Computed values

1. polar orthorhombic (Pca21) ZrO2 with Sc on 9.38% of the cation sites and V on 9.38% of the cation sites, stress-free, one quasi-random Zr26Sc3V3O64 cell, lowest unconstrained path found for polarization reversal in 32 formula units: LDA (remark: not checked against measurements) polarization reversal barrier 9.0 meV per formula unit